First-principles data

Task: estimate the r²SCAN + T-matrix and Boltzmann transport result for Na on Ga's site in ZnInGaO4 (R3m) (ordered model, charge -2, no free-carrier scattering, averaged over directions) (remark: this method missed its lab check on dopants that give free carriers; the defect's scattering is probably a little low; the real, disordered material conducts heat much less well).
Answer: defect concentration at which κ_latt(300 K) is 10% below its defect-free value 6.2e+19 cm^-3

Task: estimate the PBEsol (partly with r²SCAN force constants) + T-matrix and Boltzmann transport result for hydrogen at the oxygen position in magnesium monoxide (MgO) (q = +1, no scattering by free electrons or holes) (remark: the same calculation in r2SCAN missed its lab check on dopants that give free carriers; the defect's scattering is probably a little low).
Answer: defect concentration at which κ_latt(300 K) is 10% below its defect-free value 9.6e+19 cm^-3

Task: estimate the PBEsol (partly with r²SCAN force constants) + T-matrix and Boltzmann transport result for cerium at the aluminum position in aluminium nitride (AlN) (q = +1, without phonon-carrier scattering, orientational average) (remark: the same calculation in r2SCAN missed its lab check on dopants that give free carriers; the defect's scattering is probably a little low).
Answer: defect concentration at which κ_latt(300 K) is 10% below its defect-free value 1.6e+18 cm^-3 and defect concentration at which κ_latt(300 K) is 50% below its defect-free value 3.7e+19 cm^-3

Task: estimate the r²SCAN + T-matrix and Boltzmann transport result for copper in an interstitial position in zinc-blende Ge₀.₅Si₀.₅ (F-43m) (ordered structure, +1 charge state, electron-phonon scattering neglected) (remark: this method missed its lab check on dopants that give free carriers; the real, disordered material conducts heat much less well; rough, as an atom is too loosely held to be harmonic).
Answer: defect concentration at which κ_latt(300 K) is 10% below its defect-free value 9.5e+17 cm^-3 and defect concentration at which κ_latt(300 K) is 50% below its defect-free value 4.3e+19 cm^-3

Q: What does HSE06 (partly with r²SCAN force constants) + T-matrix and Boltzmann transport give for magnesium at the silicon position in β-trisilicon tetranitride (zero charge, 2 unpaired e⁻, directional avg.) (remark: the same calculation in r2SCAN missed its lab check; leaves out scattering by the defect's spin or reorientation; this method makes the pure crystal's conductivity far too high; a defect's relative effect may be much too large; the force constants are rough)?
A: The defect concentration at which κ_latt(300 K) is 10% below its defect-free value is 3.1e+18 cm^-3 and the defect concentration at which κ_latt(300 K) is 50% below its defect-free value is 4.3e+19 cm^-3.

Task: estimate the r²SCAN + T-matrix and Boltzmann transport result for platinum at the carbon position in 3C-carborundum (F-43m) (q = +2, no scattering by free electrons or holes) (remark: this method missed its lab check on dopants that give free carriers; the defect's scattering is probably a little low).
Answer: defect concentration at which κ_latt(300 K) is 10% below its defect-free value 2.8e+18 cm^-3 and defect concentration at which κ_latt(300 K) is 50% below its defect-free value 4.1e+19 cm^-3

Task: estimate the r²SCAN + T-matrix and Boltzmann transport result for a substitutional tellurium atom in elemental silicon (Si) (+1 charge state with 1 unpaired e⁻, excluding scattering by free carriers) (remark: this method missed its lab check on dopants that give free carriers; leaves out scattering by the defect's spin or reorientation; sensitive to a small gap between the defect's levels).
Answer: defect concentration at which κ_latt(300 K) is 10% below its defect-free value 2.2e+18 cm^-3 and defect concentration at which κ_latt(300 K) is 50% below its defect-free value 4.6e+19 cm^-3

Q: What does r²SCAN + T-matrix and Boltzmann transport give for hydrogen in an interstitial position in monoclinic gallium sesquioxide (q = +1, without phonon-carrier scattering, orientational average) (remark: this method missed its lab check on dopants that give free carriers; the defect's scattering is probably a little low)?
A: The defect concentration at which κ_latt(300 K) is 10% below its defect-free value is 1.8e+20 cm^-3.